First-principles data

Compound & System & Theory & Remark & Result \\
\hline
amorphous InGaZnO4 & O atom (bonded to 1 In, 1 Ga and 1 Zn; 3.29 Å from the defect) at an O vacancy (charge +2; the missing O was bonded to 1 In, 1 Ga and 2 Zn; nearest metals Zn at 1.9 Å, Ga at 2.4 Å, Zn at 2.5 Å, In at 2.6 Å and Ga at 3.4 Å) & r²SCAN & such values missed their lab check; a learned potential made the glass; includes a lasting rearrangement of the glass & C_Q (e²qQ/h) of ¹⁷O 3.85 MHz; asymmetry ηQ of the quadrupole coupling tensor 0.82 \\
amorphous multicomponent oxide with In, Ga and Zn cations in a mole ratio of 4:2:3 & O atom (bonded to 1 In, 1 Ga and 1 Zn; 3.87 Å from the defect) at an O vacancy holding one H (charge +1; as H on metal; the missing O was bonded to 2 In and 2 Zn; nearest metals Zn at 1.8 Å, Zn at 1.9 Å, In at 2.0 Å, In at 2.6 Å and In at 3.7 Å) & LAK on r2SCAN geometries & such values missed their lab check; a learned potential made the glass; the sign means little, as η is near 1 & C_Q (e²qQ/h) of ¹⁷O -4.01 MHz \\
amorphous multicomponent oxide with In, Ga and Zn cations in a mole ratio of 3:1:2 & O atom (bonded to 2 In and 2 Zn at 1.98 to 2.27 Å), undefected host, quenched structure no. 1 & r2SCAN with semicore states & such values missed their lab check; a learned potential made the glass & C_Q (e²qQ/h) of ¹⁷O 2.94 MHz \\